Simulation summary

tetragonal HfO₂ | PBE | unit-cell edge length a 3.603 Å | cell parameter along the c axis 5.241 Å | D_calc 10.28 g cm⁻³ | nearest-neighbor distance averaged over all atoms 2.074 Å | shortest O–neighbor distance in the first coordination shell 2.074 Å | d_max from O to its first coordination shell 2.074 Å; vs observed: HfO2 (phase not stated): density = 10.2 g/cm³
DyFeSn₂ (Cmcm) | PBE | unit-cell edge length a 4.415 Å | b lattice parameter 16.89 Å | cell parameter along the c axis 9.495 Å
W2Mo2SeTe7 (Pm), -0.5% uniaxial strain along [010] | rev-vdW-DF2 | unit-cell edge length a 6.076 Å | b lattice parameter 3.490 Å | cell parameter along the c axis 14.02 Å | D_calc 8.555 g cm⁻³ | nearest-neighbor distance averaged over all atoms 2.685 Å | shortest Mo–neighbor distance in the first coordination shell 2.569 Å
Na₂TaNbO₆ (R3), under biaxial strain of -1% in the (0001) plane | PBEsol | unit-cell edge length a 5.437 Å | cell parameter along the c axis 13.76 Å | D_calc 5.881 g cm⁻³ | nearest-neighbor distance averaged over all atoms 2.007 Å | shortest Ta–neighbor distance in the first coordination shell 1.921 Å | d_max from Ta to its first coordination shell 2.047 Å
ScSe (P3̄m1), under biaxial strain of -1% in the (0001) plane | PBE+D3(BJ) | unit-cell edge length a 3.721 Å | cell parameter along the c axis 21.45 Å | D_calc 4.800 g cm⁻³ | nearest-neighbor distance averaged over all atoms 2.647 Å | shortest Se–neighbor distance in the first coordination shell 2.581 Å | d_max from Se to its first coordination shell 2.786 Å
W₃Re (P2/m) | PBEsol | unit-cell edge length a 2.720 Å | b lattice parameter 4.435 Å | cell parameter along the c axis 5.193 Å | D_calc 19.86 g cm⁻³ | nearest-neighbor distance averaged over all atoms 2.707 Å | conventional-cell β 100.1 degrees
Ta₂VC₃ (Immm) | r2SCAN | unit-cell edge length a 3.100 Å | b lattice parameter 4.387 Å | cell parameter along the c axis 9.291 Å | D_calc 11.80 g cm⁻³ | nearest-neighbor distance averaged over all atoms 2.171 Å | shortest V–neighbor distance in the first coordination shell 2.165 Å
GdIrRh2Ge2 (Imma) | PBE+U | unit-cell edge length a 7.520 Å | b lattice parameter 9.808 Å | cell parameter along the c axis 5.634 Å